surface-fluorinated rutile SnO2(110) with F coverages of 4.7 nm⁻² (terminal) and 4.7 nm⁻² (bridging), etch step *SnF + *O + HF(g) + H2O(g) → *SnF-F + *O-H + H2O(g), where F is shared with Sn and Sn (HF splitting its H-F bond over SnF and O, with H2O as the proton's relay), 1.29 nm^2 surface supercell
functional: r²SCAN+rVV10
remark: sensitive to the slab's thickness; the saddle covers only a later part of the step
transition-state Bader charge of the reacting Sn atom: 2.66 e
transition-state Bader charge of the reacting F atom: -0.71 e